Simulation summary

formula, case, functional, remark, result
silicon dioxide (SiO2), "lattice Si atom given an initial recoil energy, α-quartz structure, bonded to 4 O, 180-atom cell at 0 K, kicked about 3° off the line of one of its bonds, away from that neighbour, 66° from pointing at a bonded neighbour, 68° from the c axis, on a line that passes 1.4 Å from the Si atom 4.7 Å ahead, one trajectory after a recoil of 39.1 eV", r²SCAN molecular dynamics, -, time to peak potential energy 133.0 fs; PKA displacement at the potential energy maximum 5.07 Å; O–O distance of closest approach in the simulation cell 2.19 Å; minimum O–Si distance reached in the cell 1.40 Å; Si–Si distance of closest approach in the simulation cell 1.92 Å
chlorinated (-111) facet of m-HfO2 carrying 9.2 Cl per square nanometre, "reaction Hf(NMe2)* + 3 Cl* → Hf vacancy + HfCl3(NMe2)(g) at a top Hf atom (originally bonded to 4 O and 3 Cl), 1.31 nm^2 surface supercell", ωB97M-V//r²SCAN+rVV10, not checked against measurements; includes the strain of a crowded layer; may include a rearrangement of the surface, energy required for desorption of the etch product 1.94 eV
a-InGaZnO4 (cooling rate 270 K/ps), "O atom (bonded to 3 In and 1 Zn; 3.17 Å from the defect) at interstitial H (charge +1; as a hydroxyl; nearest metals Ga at 2.5 Å, Ga at 2.6 Å, Ga at 2.7 Å, In at 2.8 Å and Zn at 2.8 Å)", LAK on r²SCAN geometries, such values missed their lab check; a learned potential made the glass, ¹⁷O quadrupolar coupling constant C_Q -3.27 MHz
reaction Ru(dmbd)(CO)3* → Ru(CH3C(CH)C(CH2)CH3)(CO)3* + H* on Ru(0001) precovered with 3.8 NH per nm², "1.59 nm² cell, dmbd: 2,3-dimethylbutadiene", harmonic transition-state theory on r²SCAN+rVV10//rev-vdW-DF2, "the same calculation in rev-vdW-DF2 missed its lab check on clean surfaces' barriers; DFT didn't follow the whole path; may be too fast, as any rise to the separated fragments isn't counted", "log10 of the rate constant of the forward reaction in s⁻¹ at 200 °C 9.6; log10 of the rate constant of the forward reaction in s⁻¹ at 300 °C 10.4; log10 of the rate constant of the forward reaction in s⁻¹ at 400 °C 10.9; base-10 logarithm of the reaction probability per incident gas molecule at 300 °C, if not blocked by the layer 0.0"
"SnCl4 on the Si(100)-(2×1):H surface, one H on every dimer atom", "not dissociated, surface concentration 0.85E14 cm-2", ωB97M-V//r²SCAN+rVV10, "not checked against measurements; at best metastable, as a reacted form is lower in r2SCAN+rVV10", adsorption energy E_ads (negative = exothermic) -0.51 eV
gas-phase dissociation BaMe2⁻ → BaMe + CH3⁻, -, ωB97M-V//ωB97X-D3(BJ), not checked against measurements, dissociation energy at 0 K 2.58 eV